{"formula": "HfTi2O6", "sg": "P-31m", "xc": "DFT-PBEsol", "E_form [eV/atom]": -3.24}
{"formula": "Zr2O", "sg": "P-3m1", "xc": "DFT-PBEsol", "E_form [eV/atom]": -1.87}
{"formula": "In2Al", "sg": "I4/mcm", "xc": "rMS-RPBEl", "remark": "doubtful: it includes the strain energy of another functional's geometry", "E_form [eV/atom]": 0.07}
{"formula": "TiNiCuIn", "sg": "F-43m", "xc": "DFT-HSE06", "E_form [eV/atom]": -0.29}
{"formula": "KNaLiAs", "sg": "R3m", "xc": "DFT-PBEsol", "E_form [eV/atom]": -0.44}
{"formula": "BaZnCu", "sg": "P-6m2", "xc": "BLYP", "E_form [eV/atom]": -0.27}
{"formula": "YSc2Rh3Ni3In3", "sg": "Imm2", "xc": "SevenNet-l3i5 (machine-learned potential)", "E_form [eV/atom]": -0.61}
{"formula": "In6N2AsPSb2", "sg": "Cm", "xc": "DFT-HSE06", "E_form [eV/atom]": 0.14}